DFT results

formula; case; method; remark; result
aqueous cleavage of the Si-O bond of Si(OSi(OH)3)(OH)2-OSi(OH)3 (a cluster model of SiO2) by water; 3 further explicit waters, in pure water, associative path; r²SCAN-D4/SMD//B3LYP-D4; "this method missed its lab check; in ωB97M-V/SMD it lies below a neighboring minimum, so is no barrier from that side"; "Gibbs energy of the first transition state relative to the separated reactants (Si-O forms and 2 H transfers, 25 °C) 56.1 kJ/mol; Gibbs energy of the second transition state relative to the separated reactants (H transfer, 25 °C) 62.4 kJ/mol"
aqueous cleavage of the Si-N bond of Si(NHSiH3)2F-NHSiH3 (a cluster model of silicon nitride) by H2O2 (keeping its O-O bond); 3 further explicit waters, etchant at 1 mol/L, associative path; r²SCAN-D4/SMD//B3LYP-D4; "this method missed its lab check; in ωB97M-V/SMD it lies below a neighboring minimum, so is no barrier from that side"; "Gibbs energy of the first transition state relative to the separated reactants (Si-O forms and H transfer, 25 °C) 42.4 kJ/mol; Gibbs energy of the second transition state relative to the separated reactants (H transfer, 25 °C) 44.0 kJ/mol"
aqueous oxidation of the Si-Si bond of Si(OH)-Si at a corner of a ten-atom cage cut from silicon and capped with H, as on a (111) face (a cluster model of silicon) by H2O2; 3 further explicit waters, etchant at 1 mol/L, multistep oxidation; PBE0-D3(BJ)/SMD//B3LYP-D4; "this method missed its lab check; in ωB97M-V/SMD it lies below a neighboring minimum, so is no barrier from that side"; Gibbs energy of the first transition state relative to the separated reactants (Si-O forms and H transfer, 25 °C) 77.9 kJ/mol
the aqueous cleavage of the Si-O bond of Si(OSiH3)(OH)2-OSiH3 (a cluster model of SiO2) by HCl; 3 further explicit waters, etchant at 1 mol/L, its parts already together, associative path; LC-ωPBE-D3(BJ)/SMD//B3LYP-D4; "this method missed its lab check; in ωB97M-V/SMD it lies below a neighboring minimum, so is no barrier from that side"; Gibbs energy of the first transition state relative to the separated reactants (Si-Cl forms and 2 H transfers, 25 °C) 78.8 kJ/mol
the aqueous oxidation of the Si-H bond of Si(SiH3)F2-H (a cluster model of silicon) by HO2⁻; 3 further explicit waters, etchant at 1 mol/L, multistep oxidation; PBE0-D3(BJ)/SMD//B3LYP-D4; "this method missed its lab check; no saddle was found, so a constrained structure stands in for it"; Gibbs energy of the first transition state relative to the separated reactants (Si-O forms, 25 °C) 20.1 kJ/mol
HF-assisted hydrolysis of the Si-F bond of SiH2(SiH3)-F (cluster model of halogen-etched Si) in water; 3 further explicit waters, etchant at 1 mol/L, associative path; PBE0-D3(BJ)/SMD//B3LYP-D4; "this method missed its lab check; no saddle was found, so a constrained structure stands in for it"; Gibbs energy of the first transition state relative to the separated reactants (Si-O forms, 25 °C) 39.4 kJ/mol
F⁻ attack on SiHF2-H in water with cleavage of the Si–H bond; 3 further explicit waters, etchant at 1 mol/L, associative path; DLPNO-CCSD(T)/CBS//B3LYP-D4 plus ωB97M-V/SMD solvation; "this method missed its lab check; no saddle was found, so a constrained structure stands in for it"; Gibbs energy of the first transition state relative to the separated reactants (Si-F forms, 25 °C) 31.5 kJ/mol
Ge-Si bond breaking by HF2⁻(aq) in SiGe modeled as a GeF3-SiH3 cluster; 3 further explicit waters, etchant at 1 mol/L, associative path; PBE0-D3(BJ)/SMD//B3LYP-D4; "this method missed its lab check; no saddle was found, so a constrained structure stands in for it"; Gibbs energy of the first transition state relative to the separated reactants (Ge-F forms, 25 °C) 30.9 kJ/mol